Simulation summary

Compound, Space group, System, Theory, Remark, Result
carbon, Fd-3m, "-1.5% uniaxial strain along [110], other dimensions held", GFN1-xTB (tight binding), -, "energy relative to the unstrained cell 5.069 meV/atom; uniaxial stress, positive in tension -19.72 GPa"
FeTeS, P21/c, +2% uniaxial strain along [010], GGA-PBE, -, "energy relative to the unstrained cell 3.950 meV/atom; uniaxial stress, positive in tension 3.556 GPa"
4H-carborundum, P63mc, +0.75% biaxial strain in the (0001) plane, LDA, -, "energy relative to the unstrained cell 2.132 meV/atom; mean in-plane stress, positive in tension 4.472 GPa"
scandium orthotantalate, Pnc2, -0.8% uniaxial strain along [001], GGA-PBE, -, "energy relative to the unstrained cell 0.386 meV/atom; uniaxial stress, positive in tension -1.303 GPa"
TaMo6, Fmmm, +1% uniaxial strain along [010], GGA-PBE, doubtful, energy relative to the unstrained cell 1.368 meV/atom
Cd7S5Se2, R3m, -4.5% biaxial strain in the (0001) plane, MACE-MPA-0 (machine-learned potential), -, "energy relative to the unstrained cell 29.28 meV/atom; mean in-plane stress, positive in tension -3.929 GPa"
In3Ga3N4As2, Cm, +2% biaxial strain in the (001) plane, PET-OMat-S (machine-learned potential), -, "energy relative to the unstrained cell 3.345 meV/atom; mean in-plane stress, positive in tension 0.273 GPa"
TiTaAl6, C2/m, -1% biaxial strain in the (001) plane, PET-OMat-S (machine-learned potential), -, "energy relative to the unstrained cell 2.311 meV/atom; mean in-plane stress, positive in tension -2.396 GPa"
Y3Pt2Ga9, Immm, -0.5% biaxial strain in the (100) plane, PET-MAD-S 1.6 (machine-learned potential), -, "energy relative to the unstrained cell 0.500 meV/atom; mean in-plane stress, positive in tension -0.891 GPa"
Mn6AlGaC2, Fm-3m, +0.8% uniaxial strain along [111], CHGNet 0.3.0 (machine-learned potential), -, "energy relative to the unstrained cell 0.171 meV/atom; uniaxial stress, positive in tension 0.572 GPa"
AuAg3, Pmmn, +1.2% uniaxial strain along [010], GGA-PBEsol, doubtful, energy relative to the unstrained cell 0.864 meV/atom
WMo, Cmmm, +1.5% biaxial strain in the (010) plane, PW91, doubtful, energy relative to the unstrained cell 9.678 meV/atom